We ran DFT (PBEsol) on titania (TiO2) (space group P4_2/mnm, no. 136) (rutile-type structure, shear on (001) along [010], other stresses relaxed) (remark: past the first instability in r2SCAN) and found that its true shear stress (at 3.5% shear strain) is 4.19 GPa, its true shear stress (at 7% shear strain) is 8.37 GPa, its true shear stress (at 10.5% shear strain) is 12.5 GPa, its true shear stress (at 14% shear strain) is 16.5 GPa, its true shear stress (at 17.5% shear strain) is 20.3 GPa and its true shear stress (at 21% shear strain) is 24.1 GPa.

When BaF2 (space group Fm-3m) (fluorite-type structure, in shear on (001) along [110], other stresses relaxed) is calculated with r2SCAN meta-GGA, the true shear stress (at 21% shear strain) is 4.61 GPa.

When gallium antimonide (GaSb) (space group F-43m, no. 216) (sheared along [110] on (001), cell otherwise free to relax) is calculated with RPBE, the true shear stress (at 1.4% shear strain) is 0.48 GPa, the true shear stress (at 3.5% shear strain) is 1.21 GPa, the true shear stress (at 7% shear strain) is 2.35 GPa, the true shear stress (at 10.5% shear strain) is 3.37 GPa, the true shear stress (at 14% shear strain) is 4.23 GPa and the true shear stress (at 17.5% shear strain) is 5.04 GPa.

We ran r2SCAN meta-GGA on rhenium (Re) (space group P6_3/mmc, no. 194) (sheared along [1-100] on (0001), cell otherwise free to relax) (remark: in r2SCAN the structure is unstable, or nearly so, even before it's strained) and found that its true shear stress (at 1.4% shear strain) is 2.31 GPa, its true shear stress (at 3.5% shear strain) is 5.72 GPa, its true shear stress (at 5.2% shear strain) is 7.98 GPa, its true shear stress (at 6.1% shear strain) is 8.95 GPa, its true shear stress (at 7% shear strain) is 9.77 GPa and its true shear stress (at 7.9% shear strain) is 10.3 GPa.